formula, space group, case, functional, remark, result, observed
Cd2ZnSSe2 (11-20), "P3m1, No. 156", 4.1 Å thick film, PET-OMat-S (machine-learned potential), -, surface energy 0.22 J/m², -
HfFe5, "F-43m, No. 216", "C_i^{0} defect, supercell size: 24 atoms, chemical potential limit: Fe-rich", DFT-PBEsol, -, formation energy E_f 0.71 eV, -
RbFeS2O8, P-3, "Cl substituting for O (4-fold site), 1 in 24", OFR2, not the ground state, total spin magnetic moment of the cell 14 μB; maximum atom-resolved spin moment 3.934 μB, -
Mg5Zr4, "I4/mmm, No. 139", -, DFT-PBEsol, -, density of states within about 0.2 eV of the Fermi energy 0.740 states/eV per atom; G_Hill 31.51 GPa; Young's modulus E in the Hill approximation 80.33 GPa; C11 98.45 GPa; C12 24.69 GPa; C13 52.92 GPa, -
orthorhombic LuFeO3 (001), -, 10.1 Å thick film, DFT-HSE06, -, ionization energy 5.57 eV, -
In3Ga2Te5, I4/mmm, -, DFT-PBEsol, -, atomic volume 27.5 Å^3/atom, -
Co3Si, -, "(100)-oriented slab, film thickness ~8 Å", DFT-r2SCAN, -, magnetic moment per atom 1.17 Bohr magnetons per atom, -
Sr4CaAl9, R-3m, -, SCAN+rVV10, -, density of states within about 0.4 eV of the Fermi energy 0.416 states/eV per atom, -
Mn4Co5Cu3Al4, P-43m, -, MACE-MPA-0 (machine-learned potential), -, "G_Hill 68.04 GPa; Young's modulus E in the Hill approximation 178.0 GPa; highest Γ-point phonon frequency of the simulation cell 317.3 cm⁻¹; energy relative to the composition-weighted average of MnCo2Al and MnCu2Al in their Fm-3m forms 29.52 meV/atom; ν_H 0.308; speed of sound (longitudinal, polycrystalline) 5.947 km/s", -
Hf3ZrMo2Si4, Amm2, -, DFT-r2SCAN, -, Zr–neighbour distance averaged over the 6 closest atoms 2.740 Å, -
Nb4Mo4O19N, "I4mm, No. 107", -, DFT-r2SCAN, -, density of states within about 0.4 eV of the Fermi energy 0.272 states/eV per atom, -
Sc3Pt3CuGe2 (10-10), "P-62m, No. 189", 11.4 Å thick film, DFT-HSE06, -, calculated band gap 0.00 eV, -
MgZn2P2 (11-20), "P-3m1, No. 164", 5.9 Å thick film, DFT-HSE06, -, CBM depth below vacuum 4.00 eV, -
Mg2TiO4, "Pbam, No. 55", "Bi_Ti defect, 1 in every 4 substituted", AM05, doubtful, total spin magnetic moment of the cell 0.471 μB; maximum atom-resolved spin moment 0.085 μB, -
Ti2V2GaS8 (110), "Imm2, No. 44", 9.7 Å thick film, DFT-PBEsol, -, work function 5.16 eV, -
Nb2Fe, "I4/mmm, No. 139", -, DFT-HSE06, -, density of states within about 0.4 eV of the Fermi energy 0.500 states/eV per atom; spin polarisation near the Fermi level 18.94 %; maximum atom-resolved spin moment 2.531 μB, -
Ga4SiGeSe2, I-4, -, DFT-PBEsol, -, formation energy per atom -0.24 eV per atom, -
TaW5 (100), "C2/m, No. 12", 4.8 Å thick film, DFT-HSE06, -, calculated band gap 0.00 eV, -
LaRu2SiAs (100), "I4mm, No. 107", 12.6 Å thick film, DFT-r2SCAN, -, surface energy 1.82 J/m², -
Ti3Rh (001), "Cmcm, No. 63", 13.1 Å thick film, rev-vdW-DF2, -, calculated band gap 0.00 eV, -
CaSc2O4, Cmcm, "Y substituting for Ca, 1 in 6", DFT (LDA), doubtful: it includes the strain energy of another functional's geometry, substitution energy -0.61 eV, -
SnO, P212121, -, MACE-MPA-0 (machine-learned potential), -, formation energy per atom -1.35 eV per atom, "SnO (P4/nmm): formation enthalpy -70.7 kcal/mol, or -1.53 eV/atom"
ZrNbNiP, P21/m, "(010) surface, 8.9 Å film", DFT (LDA), -, density of states within about 0.2 eV of the Fermi energy 1.011 states/eV per atom, -
A15 Mo3Sn, -, "Ga_Mo defect, 1 in every 24 substituted", TM, doubtful: it includes the strain energy of another functional's geometry, substitution energy 0.94 eV, -
Ga3Al4N7, "C2/m, No. 12", "Pb_Al defect (site 2 of 2), 1 in every 16 substituted", DFT (LDA), doubtful: it includes the strain energy of another functional's geometry, substitution energy 8.15 eV, -
Ti3W4, -, "(0001) film, about 13 Å thick ({111} on the underlying cubic axes), with Ta for the outermost W", DFT-PBEsol, -, work function 3.89 eV, -
ZrVS4, Pc, -, SevenNet-l3i5 (machine-learned potential), doubtful: it relaxed to a cell whose proportions differ from the given one's by over 8%, "G_Hill 31.68 GPa; Young's modulus E in the Hill approximation 81.89 GPa; ν_H 0.292; speed of sound (longitudinal, polycrystalline) 5.130 km/s; transverse acoustic velocity v_T in polycrystalline form 2.779 km/s; Debye characteristic temperature from elastic data 350.7 K", -
K7NbAs4, "Pmn21, No. 31", "Sr_K defect (3-fold site), 1 in every 14 substituted", DFT-r2SCAN, -, substitution energy -0.03 eV, -
Ti7VC4, "R3m, No. 160", -, DFT (LDA), -, density of states within about 0.4 eV of the Fermi energy 0.658 states/eV per atom, -
ordered W0.5Mo0.5, -, "(100)-oriented slab, film thickness ~8 Å", DFT-HSE06, -, density of states within about 0.2 eV of the Fermi energy 0.789 states/eV per atom, -
ZrAg2 (100), "I4/mmm, No. 139", 8.8 Å thick film, TM, -, density of states within about 0.2 eV of the Fermi energy 0.719 states/eV per atom, -
V8Ga4BC3, "R3m, No. 160", -, DFT-PBEsol, -, calculated band gap 0.00 eV, -